| formula | symmetry | functional | result |
|---|---|---|---|
| LiPbOBr | Pnma | r²SCAN+rVV10 | calculated density 5.92 g cm⁻³; energy relative to the most stable decomposition products 8 meV atom⁻¹; cohesive energy of the solid 3.78 eV per atom |
| BaAl$_4$Se$_7$ | Pc | r²SCANh | theoretical band gap 3.54 eV |
| Li$_2$RuNbO$_6$ | R3 | r2SCAN | average volume per atom 10.2 Å3/atom |
| Cs$_2$PaUO$_6$ | Fm-3m | r²SCAN+U | K$_0$ 143 GPa |
| potassium hexaiodotellurate | P4/mnc | r²SCAN+rVV10 | average volume per atom 41.3 Å3/atom |
| CsAg$_3$S$_2$ | P-3m1 | G0W0@r²SCAN (with r²SCAN's spin-orbit coupling added) | minimum vertical band gap from one-shot GW with spin-orbit coupling 3.55 eV; theoretical minimum direct gap minus fundamental gap from G0W0 with spin-orbit coupling 0.39 eV |
| C$_2$N$_4$Se$_2$ | C2/m | r²SCAN+D4 | average volume per atom 15.9 Å3/atom |
| Li2MnOSe | Pmma | r2SCAN | net spin moment 0.00 μB/atom |
| RbMnFeF$_6$ | Imma | PBE | net spin moment 0.00 μB/atom |
| TlSbSe$_2$ | P2$_1$/c | r²SCAN+rVV10 | heat of formation -0.35 eV per atom |
| MgS | F-43m | r2SCAN | net spin moment 0.00 μB/atom |
| Ba$_5$Se$_4$ | I4/m | r²SCAN+rVV10 | average volume per atom 39.7 Å3/atom |